revPBE run on Ti2NbVO8 (space group P1), Pb substituting for Ti (site 2 of 2), 1 in 6 finished: computed largest spacing between adjacent energy levels near the Fermi level = 1.128 eV, computed electronic gap between occupied and empty levels = 0.000 eV
r²SCAN+D3(BJ) run on AsO4P (space group Pnma, no. 62), atomically thin sheet, layer count 2 finished: average nearest-neighbor distance = 1.575 Å, geometric thickness (center to center of the outermost atoms) = 9.245 Å, mean interlayer spacing ⟨d⟩ = 4.130 Å
rev-vdW-DF2 run on NbTe4W (space group P-6m2, no. 187), neutral Te vacancy (next to 3 Nb), supercell of 24 atoms finished: mean outward displacement of first-shell atoms from the defect site = 0.255 Å, maximum atomic displacement in the host lattice = 0.433 Å
MACE-MPA-0 (machine-learned potential) run on Ga4HgS8Zn (space group P1, no. 1), neutral S vacancy (site 2 of 4), pure-element reservoirs, 28-atom supercell finished: E_f = 2.71 eV